Simulation summary

| crystal | case | functional | remark | classical barrier for electron capture at charge state -2 (configuration-coordinate diagram) [eV] | Marcus activation energy for electron capture by the defect in charge state -2 [eV] | activation barrier for capture of a hole at charge -3, Marcus model [eV] |
|---|---|---|---|---|---|---|
| diamond-cubic Ge | boron-vacancy complex, total spin moment of 1 μB in the -2 charge state and 0 μB in the -3 charge state | DD-r²SCAN | the pair isn't bound at some charges; less sure for a partly filled level; depends on the cell's size; such barriers missed their lab check, and real ones can be far lower | 0.01 | 0.02 | 1.38 |